At the DFT (PBEsol) level, a (001)-cut slab of Pt$_{2}$SnBi (thickness ≈ 15 Å, indexed as {10-10} in the underlying hexagonal cell, P substituted for the outermost Bi) (remark: doubtful) shows a density of states within about 0.2 eV of the Fermi level of 0.578 states/eV per atom.
According to DFT (PBEsol), a (0001) film of Pt2AuSn4 (about 9 Å thick (on the ordered crystal's own axes)) has a density of states within about 0.2 eV of the Fermi level of 0.614 states/eV per atom.
According to HISS, Ca$_{3}$Y in P4/nmm has a density of states within about 0.2 eV of the Fermi level of 0.970 states/eV per atom.
At the DFT (r2SCAN) level, the Ti$_{2}$NbGe$_{6}$(0 0 1) surface in C222 (6.7 Å slab) shows a density of states within about 0.2 eV of the Fermi level of 0.919 states/eV per atom.
At the r²SCAN+rVV10 level, ScHfRuCo in F$\bar{4}$3m shows a density of states within about 0.2 eV of the Fermi level of 0.351 states/eV per atom and a mean Fermi velocity of 3.877 10⁵ m/s.
According to hybrid DFT (HSE06), the LaIrSbO(1 0 1) surface in P4/nmm (7.6 Å slab) has a density of states within about 0.2 eV of the Fermi level of 0.169 states/eV per atom.
At the WC level, a (101)-cut slab of Ti$_{3}$RuZn$_{2}$ (~9 Å thick ({310} of the parent cubic lattice), outermost Ti replaced by Zr) shows a density of states within about 0.2 eV of the Fermi level of 0.776 states/eV per atom and a spin polarisation near the Fermi level of -1.26 %.
At the N12 level, Hf4PdCu in P4/mmm shows a density of states within about 0.2 eV of the Fermi level of 0.629 states/eV per atom.
At the r²SCAN+D3(BJ)-ATM level, the ordered LaIn$_{0.5}$Ga$_{0.5}$(1 1 0) surface in Fm$\bar{3}$m (10.8 Å slab) shows a density of states within about 0.2 eV of the Fermi level of 0.714 states/eV per atom.
At the GAM level, the (001) surface of TiMnSb in P4/nmm (12.1 Å film) shows a density of states within about 0.2 eV of the Fermi level of 0.564 states/eV per atom.
According to hybrid DFT (HSE06), the Sc$_{4}$TiIr$_{5}$(1 1 0) surface in P4/mmm (8.7 Å slab) has a density of states within about 0.2 eV of the Fermi level of 0.488 states/eV per atom.
At the hybrid DFT (HSE06) level, the Li$_{2}$ZnSi(0001) surface in P6$_{3}$/mmc (8.1 Å slab) shows a density of states within about 0.2 eV of the Fermi level of 0.077 states/eV per atom.